Hf2ZrN4 (Cmcm) | HSE06 | highest Γ-point phonon frequency without LO–TO splitting (HSE06): 728 cm^-1 | HSE06 integrated intensity of the strongest infrared band: 6662 km/mol per formula unit | ΣI_IR/V (all modes, HSE06): 197.78 km/mol per Å³ | fraction of the total IR intensity in the strongest line (HSE06): 40 % | ν (strongest IR line, HSE06): 281 cm^-1
SiS (Pnma) | HSE06+D3 | highest Γ-point phonon frequency without LO–TO splitting (HSE06): 437 cm^-1 | fraction of the total IR intensity in the strongest line (HSE06): 32 % | HSE06 integrated intensity of the strongest infrared band: 459 km/mol per formula unit | ΣI_IR/V (all modes, HSE06): 36.74 km/mol per Å³
Cu2ZnSiTe2S2 (C2) | HSE06 | highest Γ-point phonon frequency without LO–TO splitting (HSE06): 481 cm^-1 | HSE06 integrated intensity of the strongest infrared band: 515 km/mol per formula unit | ΣI_IR/V (all modes, HSE06): 11.11 km/mol per Å³ | fraction of the total IR intensity in the strongest line (HSE06): 26 %
Bi3ScO6 (R-3) | HSE06 | highest Γ-point phonon frequency without LO–TO splitting (HSE06): 648 cm^-1 | HSE06 integrated intensity of the strongest infrared band: 1670 km/mol per formula unit | ΣI_IR/V (all modes, HSE06): 65.25 km/mol per Å³ | fraction of the total IR intensity in the strongest line (HSE06): 16 %
Cu2ZnSiTe2Se2 (C2) | HSE06 | highest Γ-point phonon frequency without LO–TO splitting (HSE06): 376 cm^-1 | HSE06 integrated intensity of the strongest infrared band: 324 km/mol per formula unit | ΣI_IR/V (all modes, HSE06): 6.80 km/mol per Å³ | fraction of the total IR intensity in the strongest line (HSE06): 25 % | ν (strongest IR line, HSE06): 376 cm^-1
ZnIn2SnO6 (R3) | HSE06 | highest Γ-point phonon frequency without LO–TO splitting (HSE06): 648 cm^-1 | HSE06 integrated intensity of the strongest infrared band: 2419 km/mol per formula unit | ΣI_IR/V (all modes, HSE06): 56.39 km/mol per Å³ | fraction of the total IR intensity in the strongest line (HSE06): 36 % | ν (strongest IR line, HSE06): 442 cm^-1
CaNdCoO4 (I4mm) | HSE06 | highest Γ-point phonon frequency without LO–TO splitting (HSE06): 661 cm^-1 | HSE06 integrated intensity of the strongest infrared band: 1900 km/mol per formula unit | ΣI_IR/V (all modes, HSE06): 76.04 km/mol per Å³ | fraction of the total IR intensity in the strongest line (HSE06): 31 % | ν (strongest IR line, HSE06): 661 cm^-1
Ba3NiO4 (R-3) | HSE06 | highest Γ-point phonon frequency without LO–TO splitting (HSE06): 600 cm^-1 | HSE06 integrated intensity of the strongest infrared band: 1210 km/mol per formula unit | ΣI_IR/V (all modes, HSE06): 33.16 km/mol per Å³ | fraction of the total IR intensity in the strongest line (HSE06): 25 % | ν (strongest IR line, HSE06): 572 cm^-1